Calculated properties

At the transition-state theory on optB88-vdW//r²SCAN+rVV10 (no better than guessing on published processes) level, the initial uptake of bis(ethylcyclopentadienyl)ruthenium after the inhibitor trimethoxy(phenyl)silane (100 Pa; a layer with a one-molecule gap in each cell wherever it stays) on bare (100)-oriented TiN relative to amorphous Si3N4 with surface group densities of 4.3 nm⁻² for NH2 and 4.3 nm⁻² for NH (precursor at 10 Pa) (remark: r2SCAN+rVV10 missed its lab check on sticking probabilities; first steps on ideal surfaces, not a film's selectivity; one patch of a glass that a learned potential made; the limits are for a further step that takes 1 s or no time; the slab has a lower form; this approach missed its lab check on selectivity; uptake on Si3N4 is rough; uptake on TiN(100) is rough) shows a lower limit of log10 of the uptake rate on TiN(100) over that on Si3N4 at 150 °C of 18.6, a lower limit of log10 of the uptake rate on TiN(100) over that on Si3N4 at 250 °C of 11.6, a lower limit of log10 of the uptake rate on TiN(100) over that on Si3N4 at 350 °C of 9.8, a log10(r_TiN(100)/r_Si3N4) upper bound (150 °C) of 20.4, a log10(r_TiN(100)/r_Si3N4) upper bound (250 °C) of 13.9 and a log10(r_TiN(100)/r_Si3N4) upper bound (350 °C) of 11.8.